triclinic Ag₅Nb₂S₈Zn in P1, #1, small pair separation | HSE06 (remark: doubtful: the cells may be in different spin or electronic states, so their differences needn't come from the stated change) | calculated widest band gap in the vicinity of the Fermi level 1.192 eV | calculated E_LUMO − E_HOMO 0.881 eV | maximum local spin moment 0.557 Bohr magnetons | pairwise interaction energy ΔE_int (positive = repulsive) -0.028 eV